Simulation summary

r2SCAN-D4//ωB97X-D3(BJ) predicts that gaseous SiCl2Br (name: bromodichlorosilyl radical) has an adiabatic IP of 7.88 eV. B2GP-PLYP-D3(BJ)//ωB97X-D3(BJ) predicts that gaseous Se(iPr)2 (name: diisopropylselenium) (remark: not checked against measurements) has an adiabatic IP of 7.83 eV. B2GP-PLYP-D3(BJ)//ωB97X-D3(BJ) gives gaseous Al(NMe2) (name: (dimethylamido)aluminium) (remark: not checked against measurements) an adiabatic IP of 7.79 eV. B2GP-PLYP-D3(BJ)//ωB97X-D3(BJ) predicts that gaseous PCl5 (name: phosphorus pentachloride) (remark: not checked against measurements) has a first adiabatic ionization energy (cation fragmented but still loosely held together) of 9.00 eV, an EA (vertical) of 1.50 eV, an EA (adiabatic) of 2.84 eV and an E(neutral) − E(anion) at the anion's equilibrium geometry of 3.82 eV. r2SCAN-D4//ωB97X-D3(BJ) gives gaseous ZnFI (name: fluoroiodozinc) (remark: not checked against measurements) an adiabatic IP of 10.13 eV and an EA (adiabatic) of 1.26 eV. CCSD(T)//ωB97X-D3(BJ) predicts that gaseous GaBr3 (name: gallium tribromide) (remark: not checked against measurements) has an adiabatic IP of 10.47 eV, an EA (vertical) of 0.70 eV, an EA (adiabatic) of 1.98 eV and an E(neutral) − E(anion) at the anion's equilibrium geometry of 3.15 eV. ωB97M-V//ωB97X-D3(BJ) gives gaseous C6H4 (SMILES c1ccccc#1) (remark: not checked against measurements) an adiabatic IP of 9.37 eV. CCSD(T)//ωB97X-D3(BJ) gives gaseous Se(NEtMe)(OH) (name: (ethylmethylamido)(hydroxo)selenium) (remark: not checked against measurements; the ion is at best metastable) an adiabatic IP of 7.74 eV. PBE0-D3(BJ)//ωB97X-D3(BJ) gives gaseous TiHCl2 (name: dichlorohydridotitanium) (remark: not checked against measurements; a ground state's spin is unsure) an adiabatic IP of 8.69 eV. r2SCAN-D4//ωB97X-D3(BJ) predicts that gaseous CoO2 (name: cobalt dioxide) (remark: not checked against measurements; a ground state's spin is unsure; lacks the spin-orbit correction) has an adiabatic IP (cation undergoes rearrangement) of 9.72 eV. r2SCAN-D4//ωB97X-D3(BJ) predicts that gaseous c-C5HF7 (name: 1,3,3,4,4,5,5-heptafluorocyclopentene) has an adiabatic IP of 10.92 eV. ωB97M-V//ωB97X-D3(BJ) predicts that gaseous GaCpCl (name: chloro(cyclopentadienyl)gallium) (remark: not checked against measurements) has an adiabatic IP of 6.49 eV. r2SCAN-D4//ωB97X-D3(BJ) gives gaseous B2Br4 (name: diboron tetrabromide) an adiabatic IP of 9.13 eV. ωB97M-V//ωB97X-D3(BJ) predicts that gaseous NFBr2 (name: dibromofluoroamine) (remark: not checked against measurements) has an adiabatic IP of 9.73 eV, an EA (vertical) of 1.05 eV and an adiabatic electron affinity (AEA) with a strongly stretched anion geometry of 2.39 eV. PBE0-D3(BJ)//ωB97X-D3(BJ) predicts that gaseous ReO3Me (name: methyltrioxorhenium) (remark: not checked against measurements) has an adiabatic IP (cation undergoes rearrangement) of 10.26 eV, an EA (vertical) of 1.01 eV, an EA (adiabatic) of 1.33 eV and an E(neutral) − E(anion) at the anion's equilibrium geometry of 1.85 eV. B2GP-PLYP-D3(BJ)//ωB97X-D3(BJ) predicts that gaseous NbF5(C2H4) (name: (ethylene)pentafluoroniobium) (remark: not checked against measurements; DFT may falsely share the charge between the ion's pieces) has a first adiabatic ionization energy (cation fragmented but still loosely held together) of 10.12 eV.